Calculated properties

Task: estimate the rigid-ion Morse (force field) result for the (010) surface of ordered Mg0.5Zn0.5O [Cmmm] (3.9 Å film).
Answer: surface energy per unit area 3.03 J/m²

Task: estimate the DFT (PBE) result for the (10-10) surface of Al1 K1 Mo2 O8 [P-3m1] (4.9 Å film).
Answer: surface energy per unit area 1.92 J/m²

Task: estimate the PET-OMAD-S (machine-learned potential) result for the (0001) surface of 4H-Ag (4.8 Å film).
Answer: surface energy per unit area 0.97 J/m²
When Ag (Fm-3m) is measured, the mean surface energy is 1.1 J/m² (solid-vapour, at the melting point).

Task: estimate the PET-MAD-S 1.6 (machine-learned potential) result for the (100) surface of orthorhombic RuB2 (5.7 Å film).
Answer: surface energy per unit area 2.91 J/m²

Task: estimate the AM05 result for the (110) surface of B2 NiAl (8.1 Å film) (remark: doubtful: it includes the strain energy of another functional's geometry).
Answer: surface energy per unit area 2.01 J/m²

Q: What does MACE-MPA-0 (machine-learned potential) give for the (110) surface of Fe2CoNi [P4/mmm] (8.1 Å film)?
A: The surface energy per unit area is 2.17 J/m².

Task: estimate the DFT (r2SCAN) result for the (001) surface of B20 PtAl [P213] (7.3 Å film).
Answer: surface energy per unit area 1.53 J/m²

Task: estimate the DFT (PBE) result for the (110) surface of Co1 Mn1 Ni1 Pt1 [Pmm2] (8.5 Å film) (remark: doubtful: it includes the strain energy of another functional's geometry).
Answer: surface energy per unit area 1.91 J/m²

Task: estimate the DFT (LDA) result for the (11-20) surface of Mo1 N2 Zr1 [P-6m2] (6.0 Å film) (remark: doubtful: it includes the strain energy of another functional's geometry).
Answer: surface energy per unit area 2.20 J/m²

Task: estimate the DFT (PBE) result for the (111) surface of Cs2ZrI6 [Fm-3m] (20.0 Å film) (remark: doubtful: it includes the strain energy of another functional's geometry).
Answer: surface energy per unit area 0.04 J/m²

Q: What does DFT (r2SCAN) give for the (11-20) surface of ordered In0.25Ga0.75P [P3m1] (7.9 Å film) (remark: doubtful: it includes the strain energy of another functional's geometry)?
A: The surface energy per unit area is 0.68 J/m².

Task: estimate the DFT (PBEsol) result for the (010) surface of ordered Ge0.5Si0.5O2 [P21212] (9.4 Å film) (remark: doubtful: it includes the strain energy of another functional's geometry).
Answer: surface energy per unit area 1.39 J/m²